First-principles data

- substitutional Br impurity at a lattice site 1.8 Å beneath the (100) surface of Rh, Br shifts off the site during geometry optimization: RPBE on rescaled rev-vdW-DF2 geometries (remark: the same calculation in rev-vdW-DF2 missed its lab check on pure metals; metastable, as the impurity lies over 1 eV lower away from the site) Br_Rh defect formation energy with chemical potentials fixed by gas-phase HBr minus ½ H₂ for Br and the elemental solid for Rh 2.85 eV, E_seg (vs. equivalent site 3.7 Å deep, negative when this site is preferred) -0.71 eV
- amorphous SiO2 with 4.1 OH per nm², band of the symmetric Si-Cl stretch of Cl bonded to Si (mixed with the motion of the slab's own bonds; skeletal bend at Si bonded to three Cl and O; one mode per cell) at the reacting site after the step O-H* + SiCl4 → O-SiCl3* + HCl, 1.5 nm² cell: r²SCAN+rVV10 (remark: such values missed their lab check in r2SCAN+rVV10; one small patch, and a learned potential made the glass; the product may have lower forms; less sure, as it couples to atoms that were held) harmonic normal-mode frequency 453 cm⁻¹, harmonic wavenumber after deuteration (H → D) 453 cm⁻¹